Calculations on a complex of substitutional Ba on the Hf site and substitutional Ti on the Hf site (BaHf–TiHf) in monoclinic hafnium oxide in P2_1/c (charge -3, spin 1/2, about C1 symmetry, nucleus: Hf with 7 O at 2.06 to 2.21 Å, 3.2 Å from the atom with the most spin) with HSE06 hybrid DFT yield a net spin on the atom (in its Voronoi cell) of 0.001 electrons.
Calculations on the reaction AlH2F* → AlHF* + H* on Al-terminated NiAl(100) with r²SCAN+rVV10//rev-vdW-DF2 (remark: the same calculation in rev-vdW-DF2 missed its lab check) yield an activation barrier from the adsorbed reactant of 0.50 eV and an energy of the transition state relative to the gas-phase reactant of -2.43 eV.
Calculations on a Si atom (bonded to 3 N at 1.67 to 1.70 Å and 1 Se at 2.72 Å; bonded to the added Se; 5.8 Å into the amorphous Si3N4 from the other interface) at an N dangling bond (backed by two Si) with Se in place of the N (charge +2; 5.3 Å into the amorphous Si3N4 from the interface) in a stack of SiO2/Si3N4 stack with r²SCAN ΔSCF on HSE06 geometries (remark: atoms' shifts narrowly missed their lab check; one small model of the interface; the frozen core made Si's shifts 12% too large in test molecules) yield a core-level Si 2p binding-energy shift (relative to the mean line inside the amorphous Si3N4 without the defect) of 1.82 eV.
With r²SCAN ΔSCF, we obtain for a complex of substitutional Sc on the Zr site and substitutional Si on the Zr site (ScZr–SiZr) in monoclinic zirconia (charge -1, atom: Si with 4 O at 1.64 to 1.72 Å, part of the defect) (remark: such values missed their lab check; the frozen core may make Si's shifts 10 to 20% too large) a core-level Si 2p binding-energy shift (relative to Si on Zr's site at charge 0) of -0.33 eV, an initial-state part of the Si 2p shift (relative to Si on Zr's site at charge 0) of -0.34 eV and a final-state (screening) part of the Si 2p shift (relative to Si on Zr's site at charge 0) of 0.01 eV.
With r²SCAN+rVV10//rev-vdW-DF2, we obtain for the reaction CH2CH(CH2)O* → CH2CHCH2* + O* on Ir(100) (remark: the same calculation in rev-vdW-DF2 missed its lab check) an activation barrier from the adsorbed reactant of 0.70 eV.
With r2SCAN meta-GGA, we obtain for an O atom (bonded to 2 Ga and 1 Zn; 3.63 Å from the defect) at interstitial H (charge -1; as a hydroxyl; nearest metals In at 2.5 Å, Zn at 2.6 Å, In at 2.7 Å, In at 2.7 Å and Zn at 2.8 Å) in amorphous In-Ga-Zn oxide (In:Ga:Zn = 1:2:1) (remark: such values missed their lab check; a learned potential made the glass; it may ionize in a larger cell; metals trap two of the electrons, and in HSE06 such forms are almost never as stable as charge +1; includes a lasting rearrangement of the glass) a quadrupole coupling C_Q of ¹⁷O of 5.03 MHz and a field-gradient asymmetry η of 0.46.
With HSE06 on r²SCAN geometries, we obtain for a Ga atom (bonded to 4 O at 1.82 to 1.89 Å) in amorphous InGaZnO_x (In/Ga/Zn molar ratio 3/2/1) (quenched sample no. 6, free of defects) (remark: such values missed their lab check; a learned potential made the glass) a quadrupole coupling C_Q of ⁷¹Ga of 13.8 MHz.
With DFT (PBEsol), we obtain for polar orthorhombic (Pca21) Hf0.5Zr0.5O2 with Sr on 3.12% of the cation sites and compensating vacancies on 1.56% of the O sites ((111) film, 0% biaxial strain, Zr16Hf15SrO63 SQS cell, homogeneous polarization switching via the tetragonal phase) (remark: the same calculation in r2SCAN+rVV10 missed its lab check; real films switch at far lower fields) an intrinsic coercive field from the path's steepest slope (forward) of 10.5 MV/cm and an intrinsic coercive field from the path's steepest slope (backward) of 8.5 MV/cm.